First-principles data

Task: estimate the PBE+D3 result for a neutral tellurium-site vacancy in Sb2Se2Te (R-3m) (relative to the pure elements, supercell of 35 atoms) (remark: doubtful: it includes the strain energy of another functional's geometry).
Answer: defect formation energy 1.6 eV